Computed values

RbGaGeCl6 [#149] was studied in r²SCAN, where its enthalpy of formation equals -1.37 eV atom⁻¹. FeCo3B2 [#42] was studied in WC (remark: doubtful: it includes the strain energy of another functional's geometry), where its enthalpy of formation equals -0.30 eV atom⁻¹. Au4Cu [I4/mmm] was studied in GGA-PBEsol, where its enthalpy of formation equals -0.03 eV atom⁻¹. Within r²SCAN, Ge4SnTe5 [#166] is found to have an enthalpy of formation of -0.04 eV atom⁻¹.